DFT results

gaseous Mo(thd)3, thd: 2,2,6,6-tetramethyl-3,5-heptanedionato by PBE0-D3(BJ) → relative energy of the broken-symmetry doublet (quartet = 0) 71.3 kJ mol⁻¹